We ran r²SCAN with spin–orbit coupling on free holes in orthorhombic AsCs2LiO4 (Cmc21) (remark: The holes are so heavy that they may hop rather than move in bands, which the calculation assumes) and found that its 600 K Seebeck coefficient when doped to 1e+18 carriers per cubic centimeter is 827 μV K⁻¹, its 600 K Seebeck coefficient when doped to 1e+19 carriers per cubic centimeter is 628 μV K⁻¹, its 600 K Seebeck coefficient when doped to 1e+20 carriers per cubic centimeter is 430 μV K⁻¹ and its 600 K Seebeck coefficient when doped to 1e+21 carriers per cubic centimeter is 233 μV K⁻¹.
When monoclinic yttrium oxide is calculated with DFT-r2SCAN, the static dielectric constant ε_0 is 21. Experiment gives Y2O3 (Ia-3) a static permittivity of 15 (approximate value).
We ran r²SCAN with spin–orbit coupling on n-type carriers in orthorhombic calcium rhodium oxide CaRh2O4 (Pnma) (remark: The undoped crystal's own electrons and holes change the coefficient by 10 μV/K or more up to 10¹⁸ per cm³ at 900 K, and the second set's often at heavier doping and lower temperature too. Those values hang on the gap, and on giving electrons and holes the same relaxation time. r2SCAN usually makes a gap too narrow. HSE06 gives these bands a gap of 2.76 eV) and found that its 600 K Seebeck coefficient when doped to 1e+18 carriers per cubic centimeter is -644 μV K⁻¹, its 600 K Seebeck coefficient when doped to 1e+19 carriers per cubic centimeter is -448 μV K⁻¹, its 600 K Seebeck coefficient when doped to 1e+20 carriers per cubic centimeter is -265 μV K⁻¹ and its 600 K Seebeck coefficient when doped to 1e+21 carriers per cubic centimeter is -145 μV K⁻¹.
We ran DFT-r2SCAN on orthorhombic SiO2 (silica) (Cmc21) (remark: signs depend on the cell's orientation) and found that its ionic part of the EO coefficient r13 is -0.06 pm/V, its ionic part of the EO coefficient r42 is -0.04 pm/V, its ionic part of the EO coefficient r33 is 0.04 pm/V, its ionic part of the EO coefficient r51 is -0.03 pm/V and its ionic part of the EO coefficient r23 is -0.12 pm/V.
We ran r²SCAN with spin–orbit coupling on free holes in monoclinic AsMgPSn (Cc) and found that its 900 K Seebeck coefficient when doped to 1e+18 carriers per cubic centimeter is 691 μV K⁻¹, its 900 K Seebeck coefficient when doped to 1e+19 carriers per cubic centimeter is 494 μV K⁻¹, its 900 K Seebeck coefficient when doped to 1e+20 carriers per cubic centimeter is 304 μV K⁻¹ and its 900 K Seebeck coefficient when doped to 1e+21 carriers per cubic centimeter is 142 μV K⁻¹.
When tetragonal Mg5S4Se (I4/mmm) (600 K) is calculated with DFT-r2SCAN, the κ_L along a is 4.0 W m-1 K-1, the κ_ph ∥ b is 4.0 W m-1 K-1 and the κ_lat (c axis) is 3.0 W m-1 K-1.
When monoclinic niobium telluride Nb2Te3 (C2/m) is calculated with r²SCAN+rVV10, the ω_max is 247 cm⁻¹, the phonon band centre is 141 cm⁻¹, the θ_D (from mean phonon frequency) is 271 K, the largest frequency gap in the phonon band structure is 0 cm⁻¹, the zero-point energy (ZPE) is 26.2 meV/atom and the constant-volume specific heat capacity at 298 K is 0.210 J g⁻¹ K⁻¹.
When monoclinic Dy2O2(SO4) (dysprosium oxysulfate) (C2/c) (300 K) is calculated with DFT-r2SCAN, the percentage ratio of third-order to harmonic forces under classical thermal sampling is 13, the % of heat-carrying phonon scattering from 4ph processes is 9 and the wave-like tunneling share of κ_L in percent is 8.
We ran r²SCAN+U and HSE06 on orthorhombic lanthanum chromite and found that its frequency of the most intense IR-active phonon is 401 cm⁻¹, its I_IR of the strongest band is 818 km/mol, its total integrated IR intensity is 5047 km/mol and its maximum polar-mode LO frequency ω_LO is 718 cm⁻¹.
We ran DFT-r2SCAN on tetragonal As4CsF13 (I-4) and found that its Cs-projected mean phonon frequency is 56 cm⁻¹, its As-projected mean phonon frequency is 218 cm⁻¹ and its F-projected mean phonon frequency is 283 cm⁻¹.
We ran DFT-r2SCAN on hexagonal Ga2O3 (gallium oxide) (P63/mmc) (300 K) and found that its a-axis lattice thermal conductivity of a single 100 nm grain is 5.1 W m-1 K-1, its κ_L along b in a single 100 nm grain is 5.1 W m-1 K-1 and its intragranular κ_lat along the c axis (grain size 100 nm) is 4.8 W m-1 K-1.
We ran DFT-r2SCAN on rhombohedral iron aluminum carbide Fe3AlC (R-3m) and found that its per-axis rms displacement of Fe atoms from equilibrium at 0 K is 0.041 Å, its per-axis rms displacement of Al atoms from equilibrium at 0 K is 0.053 Å and its per-axis rms displacement of C atoms from equilibrium at 0 K is 0.049 Å.
We ran DFT-r2SCAN on tetragonal thorium palladium silicide ThPd2Si2 (I4/mmm) and found that its per-axis rms displacement of Th atoms from equilibrium at 298 K is 0.070 Å, its per-axis rms displacement of Pd atoms from equilibrium at 298 K is 0.086 Å and its per-axis rms displacement of Si atoms from equilibrium at 298 K is 0.077 Å.
We ran DFT-r2SCAN on tetragonal lanthanum cobalt germanide LaCo2Ge2 (I4/mmm) and found that its vibrational Helmholtz free energy at 50 K is 31 meV/atom, its vibrational Helmholtz free energy at 100 K is 28 meV/atom, its vibrational Helmholtz free energy at 200 K is 9 meV/atom, its vibrational Helmholtz free energy at 298 K is -20 meV/atom, its vibrational Helmholtz free energy at 600 K is -152 meV/atom and its vibrational Helmholtz free energy at 1000 K is -387 meV/atom.
We ran r²SCAN+rVV10 on orthorhombic K2Se3 (potassium triselenide) (Cmc21) (remark: without LO-TO splitting) and found that its highest Γ-point phonon frequency is 250 cm⁻¹.
We ran DFT-r2SCAN on rhombohedral Ag2C2O6Zn (R-3) (300 K) and found that its percentage ratio of third-order to harmonic forces under classical thermal sampling is 14, its % of heat-carrying phonon scattering from 4ph processes is 30 and its wave-like tunneling share of κ_L in percent is 32.
When electrons in BaAs2O6 (P-31m) is calculated with HSE06 with spin–orbit coupling, the peak thermoelectric power factor per relaxation time at 300 K is 2.8 ×10¹⁰ W/(m K² s), the peak thermoelectric power factor per relaxation time at 600 K is 7.7 ×10¹⁰ W/(m K² s) and the peak thermoelectric power factor per relaxation time at 900 K is 14 ×10¹⁰ W/(m K² s).
When monoclinic strontium magnesium phosphide Sr2Mg2P3 (C2/m) is calculated with r²SCAN with spin–orbit coupling (remark: The undoped crystal's own electrons and holes change the coefficient by 10 μV/K or more up to 10¹⁹ per cm³ at 900 K, and the second set's often at heavier doping and lower temperature too. Those values hang on the gap, and on giving electrons and holes the same relaxation time. r2SCAN usually makes a gap too narrow. HSE06 gives these bands a gap of 1.10 eV), the σ/τ at zero doping and T = 600 K is 0.0043 ×10¹⁸ per Ω m s and the σ/τ at zero doping and T = 900 K is 0.082 ×10¹⁸ per Ω m s.
We ran DFT-r2SCAN on monoclinic copper hafnium fluoride CuHfF6 (C2/m) and found that its volume per atom is 16 Å³ per atom.
When ZnTaNbO6 (P21212) is calculated with DFT-r2SCAN, the vibrational Helmholtz free energy at 50 K is 69 meV/atom, the vibrational Helmholtz free energy at 100 K is 67 meV/atom, the vibrational Helmholtz free energy at 200 K is 59 meV/atom, the vibrational Helmholtz free energy at 298 K is 43 meV/atom, the vibrational Helmholtz free energy at 600 K is -42 meV/atom and the vibrational Helmholtz free energy at 1000 K is -209 meV/atom.
We ran PBEsol on HSE06 bands on free holes in rutile magnesium fluoride (remark: At their thermal speed the carriers would travel less than 0.5 nm between collisions, so transport in bands, which the calculation assumes, doesn't hold) and found that its DOS effective mass including valley degeneracy at 300 K is 3.0 m0, its effective DOS N_eff (T = 300 K) is 13 ×10¹⁹ per cm³, its model-predicted Seebeck coefficient α at a doping level of 1e18 cm⁻³ and T = 300 K is 580 μV K⁻¹, its modeled (S²σ)_max at 300 K is 1.9 μW/(cm K²), its ion-clamped dielectric constant is 1.90 and its static relative permittivity is 5.3.
We ran r²SCAN with spin–orbit coupling on holes in FeGa3 (P42/mnm) (remark: The undoped crystal's own electrons and holes change the coefficient by 10 μV/K or more up to 10¹⁹ per cm³ at 600 K and up to 10²⁰ at 900 K, and the second set's often at heavier doping and lower temperature too. Those values, of which some even have their sign reversed, hang on the gap, and on giving electrons and holes the same relaxation time. HSE06 gives these bands a gap of 0.94 eV) and found that its peak thermoelectric power factor per relaxation time at 300 K is 13 ×10¹⁰ W/(m K² s), its peak thermoelectric power factor per relaxation time at 600 K is 22 ×10¹⁰ W/(m K² s) and its peak thermoelectric power factor per relaxation time at 900 K is 24 ×10¹⁰ W/(m K² s).
We ran r²SCAN with spin–orbit coupling on holes in SrSnTa2O7 (I-4m2) (remark: The undoped crystal's own electrons and holes change the coefficient by 10 μV/K or more up to 10¹⁸ per cm³ at 600 K and up to 10¹⁹ at 900 K, and the second set's often at heavier doping and lower temperature too. Those values, of which some even have their sign reversed, hang on the gap, and on giving electrons and holes the same relaxation time. r2SCAN usually makes a gap too narrow. HSE06 gives these bands a gap of 1.33 eV) and found that its peak thermoelectric power factor per relaxation time at 300 K is 5.6 ×10¹⁰ W/(m K² s), its peak thermoelectric power factor per relaxation time at 600 K is 11 ×10¹⁰ W/(m K² s) and its peak thermoelectric power factor per relaxation time at 900 K is 15 ×10¹⁰ W/(m K² s).
When SrCaAl4O8 (Imm2) is calculated with DFT-r2SCAN, the maximum thickness-shear-mode (TSM) coupling coefficient k² is 7.6 %, the maximum effective transverse piezoelectric coefficient e_31,f is 0.87 C/m² and the max. energy harvesting FoM is 8.1 GPa.